First-principles data

Formula; Space group; Case; Functional; Remark; Work function [eV]
CaLaCo₄As₄; P4/mmm; (1 0 1) face, d_slab = 3.7 Å; DFT-r2SCAN; doubtful; 4.52
La₂AgIn₃; P3m1; (112̄0) face, d_slab = 7.3 Å; DFT-HSE06; -; 3.63